Task: estimate the PBEsol + Landauer transport result for the Σ51 (551)[1-10] symmetric tilt grain boundary in CsCl-type RhAl (remark: the same calculation in r2SCAN missed its lab check on pure metals' clean boundaries).
Answer: specific resistance 2.74 fΩ m², mean electron reflection probability 53.7 % and Landauer conductance per area 0.1963 ×10¹⁵ S/m²

Task: estimate the PBEsol + Landauer transport result for the Σ17 (530)[001] symmetric tilt grain boundary in fcc Rh (remark: the same calculation in r2SCAN missed its lab check).
Answer: specific resistance 0.361 fΩ m², mean electron reflection probability 45.7 % and Landauer conductance per area 1.268 ×10¹⁵ S/m²

Q: What does PBEsol + Landauer transport give for the Ir(fcc)/Mo(bcc, 2 ML)/Ir(fcc) stack in the (111)/(110)/(111) orientation (films in order from the bottom, supercell of 15/14/15 surface cells, strained ≤ 1.4% to match, close-packed rows of each film at 11° then 11° to those of the film below, no misorientation between the two leads) (remark: the same calculation in r2SCAN missed its lab check on sharp joins of pure metals; an idealized interface; a layer is distorted or partly rebuilt; a lower structure may exist)?
A: The specific resistance is 1.47 fΩ m², the mean electron reflection probability is 73.7 % and the Landauer conductance per area is 0.5027 ×10¹⁵ S/m².

Q: What does r2SCAN + Landauer transport give for the symmetric [001] tilt boundary Σ5(210) in fcc Ag (remark: this method missed its lab check)?
A: The specific resistance is 0.189 fΩ m², the mean electron reflection probability is 14.4 % and the Landauer conductance per area is 0.7626 ×10¹⁵ S/m².

Task: estimate the PBEsol + Landauer transport result for the (32-52) twin boundary in hcp Hf (remark: the same calculation in r2SCAN missed its lab check; a lower structure may exist; may depend on the cell's size).
Answer: specific resistance 2.37 fΩ m², mean electron reflection probability 55.6 % and Landauer conductance per area 0.2346 ×10¹⁵ S/m²

Task: estimate the PBEsol + Landauer transport result for the asymmetric 29° grain boundary (3 -1 0)/(-1 1 0) in δ-Ni2Si (remark: the same calculation in r2SCAN missed its lab check on pure metals' clean boundaries; may depend on the cell's size; a form of nearly equal energy has another resistance; may not be converged).
Answer: specific resistance 2.24 fΩ m², mean electron reflection probability (incident from the (3 -1 0) grain) 59.3 %, mean electron reflection probability (incident from the (-1 1 0) grain) 61.0 % and Landauer conductance per area 0.2687 ×10¹⁵ S/m²

Q: What does PBEsol + Landauer transport give for the CsCl-type RuAl(110) / 14.3 O atoms per nm² / CsCl-type RuAl(110) junction (listed from the bottom up, close-packed rows parallel) (remark: the same calculation in r2SCAN missed its lab check on sharp joins of pure metals; an idealized interface; its magnetic state is unsure; a lower structure may exist)?
A: The specific resistance is 5.99 fΩ m², the mean electron reflection probability is 89.1 % and the Landauer conductance per area is 0.1488 ×10¹⁵ S/m².

Task: estimate the r2SCAN + Landauer transport result for fcc copper(111) / fcc iridium(111) (lowest in energy among 3 small supercells, in bottom-up order, commensurate at 13:12 surface cells, at most 1.7% strain, 16° relative rotation of close-packed rows, roughly 50% of atoms randomly interchanged between the two interfacial monolayers) (remark: this method missed its lab check on sharp joins of pure metals; the mixing is imposed, and needn't be stable).
Answer: specific resistance 0.790 fΩ m², mean electron reflection probability (incident from the lower Cu) 39.8 %, mean electron reflection probability (incident from the upper Ir) 65.8 % and Landauer conductance per area 0.6687 ×10¹⁵ S/m²

Task: estimate the PBEsol + Landauer transport result for the asymmetric 48.9° grain boundary (1 -4 0)/(-10 -2 7) (Σ51) in CsCl-type NiAl (remark: the same calculation in r2SCAN missed its lab check on pure metals' clean boundaries; a form of nearly equal energy has another resistance).
Answer: specific resistance 0.770 fΩ m², mean electron reflection probability (incident from the (1 -4 0) grain) 42.6 %, mean electron reflection probability (incident from the (-10 -2 7) grain) 45.2 % and Landauer conductance per area 0.5706 ×10¹⁵ S/m²

Q: What does LAK + Landauer transport give for the hcp Ru(0001) / D022 Al3Ta(112) junction (written bottom/top, 13:3 surface unit cells matched, mismatch strain up to 2%, each crystal twisted by 21° from the previous one (close-packed rows)) (remark: the same calculation in r2SCAN missed its lab check on sharp joins of pure metals; an idealized interface; sensitive to the cell, as the crystal has few channels)?
A: The specific resistance is 6.67 fΩ m², the mean electron reflection probability (incident from the lower Ru) is 94.5 %, the mean electron reflection probability (incident from the upper Al3Ta) is 29.7 % and the Landauer conductance per area is 0.09318 ×10¹⁵ S/m².

Q: What does LAK + Landauer transport give for the hcp Ru(0001)/CsCl-type RuAl(110) interface (listed bottom to top, 10:5 surface-cell match, strain ≤ 2.5%, close-packed rows parallel) (remark: the same calculation in r2SCAN missed its lab check on sharp joins of pure metals; an idealized interface)?
A: The specific resistance is 1.20 fΩ m², the mean electron reflection probability (incident from the lower Ru) is 68.4 %, the mean electron reflection probability (incident from the upper RuAl) is 60.2 % and the Landauer conductance per area is 0.5341 ×10¹⁵ S/m².

Task: estimate the r2SCAN + Landauer transport result for the Σ17(334)[1-10] symmetric tilt interface in a bicrystal of fcc Al (remark: this method missed its lab check).
Answer: specific resistance 0.329 fΩ m², mean electron reflection probability 31.5 % and Landauer conductance per area 0.9582 ×10¹⁵ S/m²

Task: estimate the PBEsol + Landauer transport result for the Σ67 (337)[1-10] symmetric tilt grain boundary in rock-salt TiN (remark: the same calculation in r2SCAN missed its lab check on pure metals' clean boundaries).
Answer: specific resistance 1.63 fΩ m², mean electron reflection probability 67.4 % and Landauer conductance per area 0.4129 ×10¹⁵ S/m²

Task: estimate the PBEsol + Landauer transport result for the fcc Ag(111) / fcc Ir(111) junction (listed from the bottom up, matched at 12:13 surface cells, strained by up to 1.3%, each crystal's close-packed rows turned from the last one's by 16°) (remark: the same calculation in r2SCAN missed its lab check; an idealized interface).
Answer: specific resistance 0.705 fΩ m², mean electron reflection probability (incident from the lower Ag) 24.8 %, mean electron reflection probability (incident from the upper Ir) 65.7 % and Landauer conductance per area 0.6425 ×10¹⁵ S/m²

Q: What does r2SCAN + Landauer transport give for the (41-52) twin boundary in WC-type MoP (remark: this method missed its lab check on pure metals' clean boundaries)?
A: The specific resistance is 2.72 fΩ m², the mean electron reflection probability is 63.2 % and the Landauer conductance per area is 0.2319 ×10¹⁵ S/m².

Q: What does r2SCAN + Landauer transport give for the bcc Mo(110) / 7 atomic planes of N-terminated WC-type TaN(0001) / bcc Mo(110) junction (from bottom to top, 15:14:15 cell coincidence, strain no more than 0.9%, close-packed rows aligned) (remark: this method missed its lab check on sharp joins of pure metals; an idealized interface)?
A: The specific resistance is 22.7 fΩ m², the mean electron reflection probability is 96.3 % and the Landauer conductance per area is 0.04235 ×10¹⁵ S/m².

Q: What does PBEsol + Landauer transport give for the Σ83 (735)[11-2] symmetric tilt grain boundary in bcc W (remark: the same calculation in r2SCAN missed its lab check)?
A: The specific resistance is 1.23 fΩ m², the mean electron reflection probability is 53.0 % and the Landauer conductance per area is 0.4301 ×10¹⁵ S/m².

Task: estimate the LAK + Landauer transport result for the [1-10] symmetric tilt grain boundary Σ9(221) in fcc iridium (remark: the same calculation in r2SCAN missed its lab check).
Answer: specific resistance 0.676 fΩ m², mean electron reflection probability 56.5 % and Landauer conductance per area 0.8361 ×10¹⁵ S/m²

Q: What does r2SCAN + Landauer transport give for the WSi2(110)/TiN(111)/WSi2(110) trilayer (C11b WSi2, 7 atomic layers of Ti-terminated rock-salt TiN) (stack listed bottom to top, 3:7:3 surface unit cells, maximum strain 1%, twist between close-packed rows of successive crystals 19° then 19°) (remark: this method missed its lab check on sharp joins of pure metals; an idealized interface; sensitive to the cell, as the crystal has few channels)?
A: The specific resistance is 8.97 fΩ m², the mean electron reflection probability is 55.1 % and the Landauer conductance per area is 0.06140 ×10¹⁵ S/m².

Q: What does LAK + Landauer transport give for the (312) twin boundary in MnP-type NiSi (remark: the same calculation in r2SCAN missed its lab check on pure metals' clean boundaries; a lower structure may exist)?
A: The specific resistance is 2.49 fΩ m², the mean electron reflection probability is 61.0 % and the Landauer conductance per area is 0.2447 ×10¹⁵ S/m².

Task: estimate the LAK + Landauer transport result for the twin boundary in TaN (WC-type, twin plane (30-35)) (remark: the same calculation in r2SCAN missed its lab check on pure metals' clean boundaries; a lower structure may exist; sensitive to the cell, as the crystal has few channels).
Answer: specific resistance 138 fΩ m², mean electron reflection probability 75.3 % and Landauer conductance per area 0.005469 ×10¹⁵ S/m²

Task: estimate the PBEsol + Landauer transport result for the antiphase boundary on (1 1 0) with displacement vector 1/2[1 -1 0] in L12 Al3Sc (remark: the same calculation in r2SCAN missed its lab check on pure metals' clean boundaries).
Answer: specific resistance 1.45 fΩ m², mean electron reflection probability 45.5 % and Landauer conductance per area 0.3136 ×10¹⁵ S/m²

Task: estimate the r2SCAN + Landauer transport result for the (123) TB in C54 TiSi2 (with a the shortest axis and c the longest) (remark: this method missed its lab check on pure metals' clean boundaries; a lower structure may exist).
Answer: specific resistance 2.05 fΩ m², mean electron reflection probability 55.8 % and Landauer conductance per area 0.2724 ×10¹⁵ S/m²

Q: What does LAK + Landauer transport give for the bcc Mo(110)/fcc Cu(111) interface with 15.5 O atoms/nm² (written bottom/top, 11:14 surface unit cells matched, mismatch strain up to 1.7%, each crystal twisted by 4° from the previous one (close-packed rows)) (remark: the same calculation in r2SCAN missed its lab check on sharp joins of pure metals; an idealized interface)?
A: The specific resistance is 8.15 fΩ m², the mean electron reflection probability (incident from the lower Mo) is 90.0 %, the mean electron reflection probability (incident from the upper Cu) is 90.1 % and the Landauer conductance per area is 0.1105 ×10¹⁵ S/m².

Q: What does LAK + Landauer transport give for the fcc Rh(111) / 4 atomic planes of W2N (fcc metal with ordered N in half of its octahedral holes)(001) / fcc Rh(111) junction (listed from the bottom up, matched at 15:5:15 surface cells, strained by up to 2%, each crystal's close-packed rows turned from the last one's by 4° then 4°, the two leads aligned) (remark: the same calculation in r2SCAN missed its lab check on sharp joins of pure metals; an idealized interface; a layer is distorted or partly rebuilt; a lower structure may exist)?
A: The specific resistance is 2.82 fΩ m², the mean electron reflection probability is 86.4 % and the Landauer conductance per area is 0.3061 ×10¹⁵ S/m².

Q: What does LAK + Landauer transport give for the MnP-type NiSi(010) / one sheet of graphene / MnP-type NiSi(010) junction (bottom to top, 3:16:3 surface-cell match, max strain 1.9%, close-packed rows of each layer rotated 10° then 10° from the layer below, zigzag rows for the sheet) (remark: the same calculation in r2SCAN missed its lab check on sharp joins of pure metals; an idealized interface; may not be converged; a lower structure may exist)?
A: The specific resistance is 5.11 fΩ m², the mean electron reflection probability is 74.0 % and the Landauer conductance per area is 0.1447 ×10¹⁵ S/m².

Task: estimate the LAK + Landauer transport result for 6.7 O atoms per nm² between two CsCl-type RuSi(110) crystals (lower layer first, close-packed rows parallel) (remark: the same calculation in r2SCAN missed its lab check on sharp joins of pure metals; an idealized interface; a lower structure may exist).
Answer: specific resistance 7.84 fΩ m², mean electron reflection probability 77.2 % and Landauer conductance per area 0.09846 ×10¹⁵ S/m²

Q: What does LAK + Landauer transport give for the symmetric tilt boundary on the (1 1 -2 12) plane of hcp ruthenium, rotation axis [1-100] (remark: the same calculation in r2SCAN missed its lab check)?
A: The specific resistance is 0.682 fΩ m², the mean electron reflection probability is 54.2 % and the Landauer conductance per area is 0.7947 ×10¹⁵ S/m².

Task: estimate the PBEsol + Landauer transport result for the Σ51 (1 1 10)[1-10] symmetric tilt grain boundary in bcc Ta (remark: the same calculation in r2SCAN missed its lab check).
Answer: specific resistance 0.544 fΩ m², mean electron reflection probability 49.7 % and Landauer conductance per area 0.9128 ×10¹⁵ S/m²

Task: estimate the r2SCAN + Landauer transport result for the [1-10]-tilt symmetric (338) grain boundary in WSi2 (C11b structure) (remark: this method missed its lab check on pure metals' clean boundaries; a lower structure may exist; sensitive to the cell, as the crystal has few channels; may not be converged).
Answer: specific resistance 20.4 fΩ m², mean electron reflection probability 75.6 % and Landauer conductance per area 0.03706 ×10¹⁵ S/m²

Task: estimate the PBEsol+SOC + Landauer transport result for the C54 TiSi2(001) / CsCl-type IrAl(110) junction (listed from the bottom up, matched at 5:8 surface cells, strained by up to 1.2%, each crystal's close-packed rows turned from the last one's by 23°, with a the shortest axis and c the longest) (remark: the same calculation in r2SCAN missed its lab check on sharp joins of pure metals; an idealized interface).
Answer: specific resistance 6.35 fΩ m², mean electron reflection probability (incident from the lower TiSi2) 78.7 %, mean electron reflection probability (incident from the upper IrAl) 63.3 % and Landauer conductance per area 0.1118 ×10¹⁵ S/m²

Task: estimate the PBEsol + Landauer transport result for the [010]-tilt symmetric (103) grain boundary in MoSi2 (C11b structure) (remark: the same calculation in r2SCAN missed its lab check on pure metals' clean boundaries; sensitive to the cell, as the crystal has few channels).
Answer: specific resistance 7.22 fΩ m², mean electron reflection probability 52.9 % and Landauer conductance per area 0.07325 ×10¹⁵ S/m²